Calculated properties

Q: What does r2SCAN give for a C-on-Si substitution in alpha-quartz silicon(IV) oxide (energetically preferred configuration in each charge state) (remark: not checked against measurements)?
A: The defect relaxation volume in charge state +1 at EF = E_VBM is -13.3 Å³ and the Ω_rel for q = +1 with EF at the conduction-band minimum is 1.6 Å³.